compound  space group  case  theory  remark  result
gas-phase reaction MoOBr3 + SiH4 → Mo(O)HBr2 + SiH3Br  -  -  r²SCAN-D4//PBE0-D3(BJ)  not checked against measurements  one-step activation enthalpy at 298 K relative to the separated reactants 54.5 kJ/mol
W (110), bare  -  HfCl4 adsorbed on a full inhibitor layer of (dimethylamino)trimethylsilane (bound by SiMe3(NMe2) → SiC5H14N* + ½ H2; 2.0 per nm²), less one molecule per cell,, cell footprint 1.48 nm²  r²SCAN+rVV10  not checked against measurements  adsorption energy of the intact molecule, negative when bound -3.66 eV
tetragonal (P42/nmc) HfO2 with Al on 6.25% of the cation sites and Nb on 6.25% of the cation sites  -  clamped to the polar phase's (001) plane at +2% biaxial strain, in its own lowest orientation, one quasi-random Hf28Al2Nb2O64 cell  r²SCAN+rVV10  the tetragonal cell is distorted, and is tetragonal only on average  crystallographic density 9.573 g/cm³; effective infrared-active mode frequency 282 cm-1
Ta(HI)(NH)I adsorbed on N-terminated ε-TaN(10-11)  -  -  optB88-vdW//rev-vdW-DF2  the same calculation in rev-vdW-DF2 missed its lab check  formation energy relative to Ta(s), HI(g), NH3(g) and H2(g) -4.39 eV
an O dangling bond (backed by two Al) with added H near the interface of amorphous Al2O3 on monolayer MoS2  -  2.1 Å into the amorphous Al2O3 from interface 2  r²SCAN+rVV10  one site in one model; a lower structure may be missing; not checked against measurements  passivation reaction energy (negative if exothermic) exchanging atoms with H2 molecules (Fermi level at mid-gap of monolayer MoS2) -2.11 eV
bare NiSi(010), in the setting Pnma, whose b is the shortest axis  -  C atom (bonded to 2 H, C and S) of intact adsorbed EtSH, coverage 0.89 per nm²  PBEsol ΔSCF on r²SCAN+rVV10 geometries  not checked against measurements; the thin slab distorts; the surface is metastable, as it has a lower form; at best metastable, as a reacted form is lower  core-level C 1s binding-energy shift (relative to C bonded to 2 H, C and S in gaseous EtSH, after adding the adsorbate-free surface's work function) -1.33 eV
crystalline Si3Ge (P-4m2) with 1.9×10²⁰ cm⁻³ of Al impurities at 1.56% Ge-site occupancy  -  chemically ordered alloy, periodic neutral impurities, r2SCAN lattice of the undoped host, spin-orbit coupling neglected  LAK on r²SCAN geometries  the same calculation in HSE06 missed its lab check  hole Drude effective mass 0.337 m_e; unscreened plasma frequency 0.878 eV
Mn in fcc Rh (at the Σ7 (321)[-111] STGB)  -  occupying Rh lattice sites, 3.7 solutes per nm²  PBEsol  -  magnetic moment at the Mn solute site 3.10 Bohr magnetons
gas-phase reaction MoCpMe(CO)3 → MoMe(CO)3 + Cp  -  -  r²SCAN-D4//PBE0-D3(BJ)  not checked against measurements  bond-breaking enthalpy at 298 K 375.0 kJ/mol
O vacancy decorated with 2 H atoms near the amorphous Al2O3/amorphous InGaZnO4 interface  -  2.0 Å deep in a-Al2O3, measured from interface 1  HSE06  one site in one model; a lower structure may be missing; the passivant doesn't stay bonded at the defect; includes a wider rearrangement of the stack; an unsure charge correction; its depth differs with its charge; not checked against measurements  energy change on passivation, atoms exchanged with H2 molecules, Fermi level at midgap of amorphous InGaZnO4 (negative if exothermic) -3.18 eV
bare Ru(0001)  -  reaction Ru(tmm)(CO)3 → C7H5O3Ru* + H* (by C-H scission; Ru(tmm)(CO)3 = tricarbonyl(trimethylenemethane)ruthenium) at a full inhibitor layer of 1-hexyne (bound by BuCCH → C6H9* + ½ H2; 6.3 per nm²), 1.57 nm² cell, gas at 10 Pa  transition-state theory on rev-vdW-DF2//r²SCAN+rVV10  not checked against measurements; a structure isn't fully relaxed; from a constrained structure, not a true saddle; with estimated vibrations  log10 of the surface reaction rate constant relative to the adsorbed state, k in s⁻¹, T = 250 °C -65.6
cubic GaAs  F-43m  interstitial H atom at a coherent twin interface on the (111) plane, rotational twin, defect charge q = +1  PBEsol on rescaled r²SCAN geometries (VASP)  not checked against measurements; uncertain by about 0.005 eV from the potential step across the fault  minimum segregation energy over sites in the planar fault, for the side of the polar fault on which the defect has the lower energy, negative if bound to the fault -0.058 eV
polar orthorhombic ZrO2  -  Be atom occupying a Zr lattice site  HSE06  this charge state isn't settled  nearest-neighbour Be–O distance, charge state 0 1.63 angstrom; Be dopant offset from the lattice site at q = 0 0.83 angstrom; nearest-neighbour Be–O distance, charge state -2 1.55 angstrom; Be dopant offset from the lattice site at q = -2 1.08 angstrom
Ge–O bond cleavage in GeCl3-OGeH3 (a cluster model of GeO2) by F⁻ in aqueous solution  -  extra explicit waters: 3, etchant: 1 M, mechanism: associative  ωB97M-V/SMD//B3LYP-D4  this method missed its lab check; rough, as its top isn't a saddle  gas-phase electronic contribution to ΔG‡ at 25 °C -15.6 kJ/mol; continuum solvation contribution to the Gibbs energy of activation at 25 °C -10.6 kJ/mol; ΔZPVE term in ΔG‡ (25 °C) 10.3 kJ/mol; thermal enthalpy term ΔH‡_therm of the Gibbs energy of activation at 25 °C 0.2 kJ/mol; −TΔS‡ at 25 °C 57.2 kJ/mol
antipolar orthorhombic (Pbca) ZrO2 with Ce on 12.5% of the cation sites, with the dopants filling adjacent cation planes in turn, normal to the polar phase's a axis  -  unstrained Zr28Ce4O64 supercell  r²SCAN+rVV10  -  average AIM (Bader) charge of Ce 2.41 e; average AIM (Bader) charge of Zr 2.69 e; average AIM (Bader) charge of O -1.33 e
gaseous CrH2⁺  -  rearranged, cation of: chromium dihydride  ωB97M-V//ωB97X-D3(BJ)  -  ground-state multiplicity 6